{"formula": "zinc-blende GeSi", "case": "substitutional P on the Ge site, ordered structure, +1 charge state", "xc": "HSE06", "P–Si interatomic distance (4 closest Si neighbours) [Å]": 2.36, "stretching force constant between phosphorus and each of its 4 nearest silicon atoms [eV/Å²]": 5.8}